Simulation summary

KTlBiF6 (Pmmm, no. 47); HSEsol; volume: 16.0 Å³ per atom
LiTaNb2N4 (Pmma, no. 51); r²SCAN; K_0: 276 GPa
ZrTi2Nb2N5 (R-3m, no. 166); r²SCAN; volume: 10.5 Å³ per atom
Nb5Ru4B (C2/m); r²SCAN; formation enthalpy: -0.27 eV/atom
Sc2GeS5 (P2_1/c, no. 14); r2SCAN+rVV10; volume: 22.0 Å³ per atom
CoPd3As2 (P-62m, no. 189); r²SCAN; rigidity modulus: 42 GPa; tensile modulus: 116 GPa
FeRu (P6_3/mmc, no. 194); r²SCAN; maximum magnetic moment on an individual atom: 2.90 Bohr magnetons; saturation magnetization: 0.00 T; spin polarization ratio at the Fermi energy (absolute value): 0.00 %; E(lowest non-FM order) − E(FM): -89 meV per magnetic atom
Y3NiHfN5 (C2/m, no. 12); r²SCAN; volume: 12.7 Å³ per atom
Cs2LaF5 (Pnma, no. 62); r²SCAN; rigidity modulus: 14 GPa; tensile modulus: 38 GPa
Be3B2C (Pnma, no. 62); r²SCAN; volume: 6.7 Å³ per atom
AuGaSiO5 (P2/m); r²SCAN; formation enthalpy: -1.75 eV/atom
Mg4Fe9Cu2Cd3Al10 (Pmmm, no. 47), double counting: fixed, bands: pbesol, kelvin: 600; PBEsol+DMFT at 600 K with a fixed double counting, paramagnetic; charge gap of the paramagnetic DMFT solution: 0.0 eV; DMFT mass enhancement: 2.69; linear specific-heat coefficient γ (DMFT, per f.u.): 175.3 mJ/(mol K²); max. long-lived local moment m_z (DMFT, PM phase): 1.17 Bohr magnetons; largest single-axis instantaneous local moment from dynamical mean-field theory: 1.96 Bohr magnetons